Simulation summary

Crystal & Space group & Theory & Bulk elastic modulus [GPa] \\
\hline
rhombohedral Cu$_3$Zn$_2$Ge & R$\bar{3}$m & PET-OMat-S (machine-learned potential) & 106 \\